Ni solute at the Σ13 (431)/[-111] symmetrical tilt grain boundary of bcc Mo, one solute atom per 1.01 nm² / r2SCAN meta-GGA (remark: this method missed its lab check) / E_seg at the most favorable segregation site, relative to a substitutional site in bulk Mo (negative if bound): -1.06 eV